DFT results

The band of the O-H stretch of weakly hydrogen-bonded OH bonded to two Al (2 modes per cell) at the reacting site after the step O-H* + HfCl4 → O-HfCl3* + HCl on hydroxylated α-Al$_2$O$_3$(0001) surface with 15.3 bridging OH groups per nm² (in-plane cell area of 1.4 nm²) was studied in rev-vdW-DF2 (remark: such values missed their lab check in r2SCAN+rVV10; the product may have lower forms), where its intensity-weighted band center in the harmonic approximation equals 3580 1/cm.